{"formula": "trigonal YLa3O6", "sg": "P3m1", "case": "neutral Cu interstitial, 30-atom cell", "xc": "DFT (PBE)", "largest shift of a host atom [Å]": 0.895}
{"formula": "orthorhombic Al2Ru3Nb", "sg": "Cmmm", "case": "neutral B interstitial, 24-atom cell", "xc": "DFT (PBEsol)", "largest shift of a host atom [Å]": 0.445}
{"formula": "matlockite (PbFCl)", "sg": "P4/nmm", "case": "neutral H interstitial, 24-atom cell", "xc": "DFT (PBE)", "largest shift of a host atom [Å]": 0.490}
{"formula": "diamond cubic Si", "case": "neutral Si self-interstitial, 32-atom cell", "xc": "DFT (PBEsol)", "largest shift of a host atom [Å]": 0.122}